r2SCAN+rVV10 shifted to the HSE06 gap predicts that CH3N4NaO2 in P21/c, #14 has an optical absorption edge at 1 μm⁻¹ (direct transitions only) of 5.29 eV, a calculated onset–gap separation (E_onset − E_gap) of 0.00 eV, an optical absorption edge at 10 μm⁻¹ (direct transitions only) of 5.36 eV, a direct contribution to the absorption coefficient at 589 nm of 0.00 per μm and a η_max of an ideal 0.5 μm thick solar cell (direct transitions only) of 0.0 %.

r2SCAN+rVV10 shifted to the HSE06 gap predicts that C10H10O4 in P-1 has an optical absorption edge at 1 μm⁻¹ (direct transitions only) of 4.51 eV, a calculated onset–gap separation (E_onset − E_gap) of 0.01 eV, an optical absorption edge at 10 μm⁻¹ (direct transitions only) of 4.60 eV, a direct contribution to the absorption coefficient at 589 nm of 0.00 per μm and a η_max of an ideal 0.5 μm thick solar cell (direct transitions only) of 0.0 %.